Calculations on Zr2Ta2SeSTe6 (P3m1, No. 156) (SL with (m, n) = (2, 2)) with OFR2 yield a DOS near EF (about ±0.4 eV) of 0.443 states/eV per atom.
Calculations on AlAg (P-3m1) (4 + 4 superlattice) with EAM (force field) yield a bulk elastic modulus of 92 GPa.
With PET-OMat-S (machine-learned potential), we obtain for Nb2SeS (Pmm2) (1 + 1 superlattice) a bulk elastic modulus of 140 GPa.
Calculations on Zn4Ga2MgAl (C2/m) (1 + 1 superlattice) with r2SCAN yield an average distance from Al to its 12 nearest neighbors of 2.808 Å and an average distance from Mg to its 12 nearest neighbors of 2.846 Å.
Calculations on Cs2AuCuTeSe (Cm, No. 8) (SL with (m, n) = (1, 1)) with HSE06 (remark: doubtful) yield a hole effective mass (harmonic mean over directions) of 0.513 mₑ.
Calculations on Rb6TeSe5 (P31m, No. 157) with mBJ yield a theoretical energy gap of 1.63 eV.
Calculations on AgSb (Pmma, No. 51) with r2SCAN yield a mean atomic volume of 22.8 Å³ per atom.
Calculations on fluorite-type PtIn2 with r2SCAN yield a DOS near EF (about ±0.4 eV) of 0.363 states/eV per atom, a modulus of rigidity (Hill average) of 31.44 GPa, a Hill-averaged Young's modulus of 85.91 GPa, a single-crystal elastic constant C11 of 145.5 GPa, a single-crystal elastic constant C12 of 87.82 GPa and a single-crystal elastic constant C44 of 33.30 GPa.